First-principles data

Compound	Space group	System	Functional	Remark	Result
amorphous In-Ga-Zn oxide (In:Ga:Zn = 1:4:1)	-	In atom (neighbours O at 2.06, 2.07, 2.13, 2.18 and 2.21 Å; nearest metal Ga at 3.08 Å; 4.65 Å from the defect) at an O vacancy (charge +1; the missing O was bonded to 1 In and 3 Ga; nearest metals Ga at 1.8 Å, Ga at 2.1 Å, Ga at 2.5 Å, In at 2.5 Å and Ga at 3.2 Å)	HSE06 on r2SCAN geometries	not checked against measurements; a learned potential made the glass; this method's Ga and In couplings were 30 to 70% too small in two measured radicals; the isotropic part lacks core polarization; this form is never the stable one in HSE06	¹¹⁵In isotropic hyperfine coupling constant 91.0 MHz; smallest-magnitude principal value of the ¹¹⁵In hyperfine tensor 89.0 MHz; middle eigenvalue of the In-115 hyperfine matrix (ordered by magnitude) 90.0 MHz; A$_{max}$(¹¹⁵In) (hyperfine principal value of largest magnitude) 93.0 MHz
amorphous ternary oxide containing indium and gallium in a mole ratio of 2 to 1	-	O atom (bonded to 2 In and 1 Ga; 3.17 Å from the defect) at an O vacancy holding one H (charge -1; as H on metal; the missing O was bonded to 2 In and 1 Ga; nearest metals In at 1.4 Å, In at 1.9 Å, Ga at 2.2 Å, In at 3.4 Å and In at 3.4 Å)	DFT-r2SCAN	such values missed their lab check; a learned potential made the glass; metals trap two of the electrons, and in HSE06 such forms are almost never as stable as charge +1	oxygen-17 quadrupolar coupling C_Q 4.54 MHz; asymmetry η$_Q$ of the quadrupole coupling tensor 0.48
diamond (carbon)	-	Sc at a substitutional site (Sc$_{C}$), minimum-energy configuration at every charge state	DD-r2SCAN	-	relaxation volume in charge state 0 13.0 Å3; biaxial strain coefficient of the defect formation energy ((001) plane, tensile positive), lowest value over all orientations, charge state 0 -723 meV/%; maximum dE_f/dε over defect orientations for biaxial tensile strain in the (001) plane, charge state 0 -655 meV/%; dE_f/dε for uniaxial stress ∥ [110] (ε > 0 in tension, q = 0, min. over orientations) -498 meV/%; strain sensitivity of the defect formation energy under [110] uniaxial tensile stress, signed maximum over orientations (q = 0) -218 meV/%
pristine Mo(110)	-	C atom (in CH2; bonded to 2 H, and to 3 Mo of the surface) of the adsorbed product of the step Me* → CH2* + H* (earlier: Me is adsorbed alone), adsorption density 0.89 nm⁻²	RPBE ΔSCF on r2SCAN+rVV10 geometries	not checked against measurements; the product may have lower forms	shift in C 1s core ionisation energy (binding energy plus adsorbate-free surface work function) relative to carbon attached to 4 H in CH$_4$ gas -2.95 eV
splitting of a free C$_2$F$_5$ molecule into neutral CF$_3$CF and F fragments	-	parent molecule: pentafluoroethyl radical	ωB97M-V//ωB97X-D3(BJ)	not checked against measurements	BDE at 0 K 4.72 eV
the reaction SiI2* → SiI* + I* on Ru/Si-terminated CsCl-type RuSi(110)	-	-	harmonic transition-state theory on RPBE//rev-vdW-DF2	-	200 °C forward rate constant, log10(k/s⁻¹) 13.0; 300 °C forward rate constant, log10(k/s⁻¹) 13.1; 400 °C forward rate constant, log10(k/s⁻¹) 13.1; lg(k$_{rev}$/s⁻¹) at 300 °C, site-normalised, unit coverages 7.4; log10 of the reactive sticking coefficient at 300 °C 0.0
a Si dangling bond (backed by two Si and one O) near the interface of HfO2/SiO2 on Si(001)	-	0.5 Å into the Si from interface 4, the lower (001) face of Si against SiO2, total charge 0, reaction: Si-H + NH3 → Si-NH2 + H2	r2SCAN+rVV10	one path at one site in one model; not checked against measurements	energy barrier from the initial state to the transition state 2.72 eV
Zr$_5$Ir$_3$	#193	DFT-r2SCAN optimised crystal structure	HSE06 + Boltzmann transport with a constant relaxation time	the same calculation in r2SCAN missed its lab check on Hall coefficients for a constant mean free path; so anisotropic that a polycrystal's value can lie far from the mean	weak-field ordinary Hall coefficient at 295 K with the magnetic field along the a axis 0.660 ×10⁻¹⁰ m³/C; initial slope dρ_H/dB of the ordinary Hall resistivity at 295 K for B ∥ c (negative if electron-like) -28.0 ×10⁻¹⁰ m³/C; 295 K ordinary Hall coeff. (low field, avg. over directions, − for electrons, + for holes) -8.88 ×10⁻¹⁰ m³/C
a-In-Zn-O (In:Zn = 1:3) containing an H_i defect	-	N = 153 atoms, sample 2	DD-PBE0 + transition-state theory with r2SCAN prefactors	a learned potential made the glass; the activation energy is too high, to judge by measurements	defect diffusivity at 100 °C in charge state +1, as log10(D in cm²/s) -21.0; defect diffusivity at 200 °C in charge state +1, as log10(D in cm²/s) -16.6; defect diffusivity at 300 °C in charge state +1, as log10(D in cm²/s) -13.8; defect diffusivity at 400 °C in charge state +1, as log10(D in cm²/s) -11.8
surface reaction ScCl$_3$(ads) + Al(ads) → ScCl$_2$(ads) + AlCl(ads) on Al/Sc-terminated Al$_3$Sc(111)	-	-	harmonic transition-state theory on optB88-vdW//rev-vdW-DF2	the same calculation in rev-vdW-DF2 missed its lab check on barriers	log10 of the forward reaction rate per site in s⁻¹ at unit coverages and 200 °C 2.5; log10 of the forward reaction rate per site in s⁻¹ at unit coverages and 300 °C 4.3; log10 of the forward reaction rate per site in s⁻¹ at unit coverages and 400 °C 5.6; lg(k$_{rev}$/s⁻¹) at 300 °C, site-normalised, unit coverages 10.6
amorphous 3:1:2 indium-gallium-zinc oxide	-	O atom (bonded to 1 Ga and 2 Zn; to 2 Ga and 2 Zn without the defect; 2.43 Å from the defect) at interstitial H (charge -1; as a hydroxyl; nearest metals Zn at 2.4 Å, Zn at 2.4 Å, In at 2.6 Å, In at 2.7 Å and In at 2.9 Å)	DFT-r2SCAN	not checked against measurements; a learned potential made the glass; the structure isn't a minimum in HSE06; it may ionize in a larger cell; metals trap two of the electrons, and in HSE06 such forms are almost never as stable as charge +1; includes a lasting rearrangement of the glass; without the cell's charged background, about 0.2 eV higher per unit of positive charge; with the core hole its sign may differ	initial-state O 1s core-level shift (CLS) from the mean O binding energy in the defect-free film -0.17 eV; initial-state chemical shift of the O 1s XPS binding energy from the same atom's defect-free value -0.78 eV
the reaction Ti(CH3CH(CH3)O)(NH3)* → Ti(CH3CH(CH3)O)* + NH3* on N/Ti-terminated TiN(100)	-	-	optB88-vdW//rev-vdW-DF2	this method puts whole depositions too far uphill	reaction energy E$_{rxn}$, non-interacting separate adsorbates 0.37 eV
rhombohedral antimony tritelluride	#166	Cu on the Sb site (Cu$_{Sb}$), using elemental reference phases for the atomic chemical potentials	DFT-HSE06	an unsure finite-size correction; not checked against measurements	formation energy (E$_F$ = E$_g$/2) -0.38 eV; favored charge state for the Fermi level at the gap center -2 e; defect formation energy of the -2 charge state for E$_F$ at the valence band edge 0.05 eV
three-Ga-backed N dangling-bond trap near the Si$_3$N$_4$-on-GaN(1$\bar{1}$00) interface	-	1.0 Å into the GaN from interface 2, total charge 0, reaction: N• + H2 → N-H + H	LC-ωPBE	one path at one site in one model; the start was held apart, and is no minimum; not checked against measurements	reaction energy ΔE$_r$ (E$_{FS}$ − E$_{IS}$) -1.24 eV
V_O + NH near the interface of a-SiO$_2$ on a-InGaZnO$_4$ (model no. 2)	-	at a depth of 6.6 Å in amorphous InGaZnO$_4$ from interface 1	DFT-HSE06	one site in one model; the glass itself may hold the carrier; the passivant doesn't stay bonded at the defect; this method missed its lab check	E$_t$ − E$_v$ (+2/+1), a-InGaZnO$_4$ 0.66 eV; E$_t$ − E$_v$ (+1/0), a-InGaZnO$_4$ 0.81 eV
ordered In$_{0.75}$Al$_{0.25}$As	#215	La on the Al site (La$_{Al}$), atomically ordered alloy	r2SCAN+rVV10 with HSE06 band edges	-	only stable charge state 0.00 e
electron-induced cleavage of a free C$_2$F$_5$CN molecule into neutral C$_2$F$_5$, the CN⁺ fragment ion and 2 outgoing electrons	-	parent molecule: pentafluoropropionitrile	B2GP-PLYP-D3(BJ)//ωB97X-D3(BJ)	this method's mean absolute error is over its lab check's limit	thermochemical threshold E$_{th}$(0 K) 18.84 eV
Al vacancy on Al/Cu-terminated D513 Cu2Al3(10-10)	-	most stable bulk-truncated termination	RPBE	not checked against measurements; its lowest form is Cu vacancy plus Cu on Al's site; a lower form of the defect may exist; this ideal face wouldn't be stable in equilibrium	effective formation energy at 300 °C relative to the stoichiometric bulk crystal 0.31 eV
hydroxylated m-HfO$_2$($\bar{1}$11) slab with 2.3 singly coordinated and 2.3 bridge-bonded OH groups per nm² of surface	-	surface Hf atom (bonded to 6 O, and to Cl of the adsorbate; 1.7 Å below the adsorbate-free surface's top heavy atom) beside reacted SiH3Cl (split into SiH3 (on Hf and O) and Cl (on Hf)), adsorption density 0.76 nm⁻²	HSE06 ΔSCF on r2SCAN+rVV10 geometries	its lab check passed, but had no case like this; other products may be lower; less sure for a transition metal in a compound	Hf 4f7/2 CLS relative to the substrate component 0.10 eV
CH2CHCHCH adsorbed on Si-terminated tetragonal MoSi2(112)	-	-	RPBE//rev-vdW-DF2	the same calculation in rev-vdW-DF2 missed its lab check	ΔE$_f$ [CH$_4$(g)/H$_2$(g) reference] 4.52 eV
NiAl (110) surface, bare before adsorption, with 8.7 × 10¹⁴ I atoms/cm² adsorbed	-	reaction I(g) → I(surface), surface unit cell of 0.92 nm²	RPBE//r2SCAN+rVV10	r2SCAN+rVV10 missed its lab check; a rebuilt layer, which a real surface needn't reach	avg. reaction energy, zero to current coverage -1.76 eV
zincblende boron monophosphide	#216	H on the P site (H$_{P}$)	DFT-HSE06	-	lower end of the stable charge-state range -1 e
Ir(O)H⁺ → H⁺ + IrO in the gas phase	-	-	ωB97M-V//ωB97X-D3(BJ)	not checked against measurements; a ground state's spin is unsure	ΔE$_{diss}$(0 K) 7.08 eV
gas-phase reaction BMe2(NMe2) → BMe(NMe2) + Me	-	-	a collision-limit estimate on r2SCAN-D4//PBE0-D3(BJ)	not checked against measurements	upper-bound log10 k(p→∞) at 200 °C, with k in s⁻¹ -24.3; upper-bound log10 k(p→∞) at 300 °C, with k in s⁻¹ -16.8; upper-bound log10 k(p→∞) at 400 °C, with k in s⁻¹ -11.5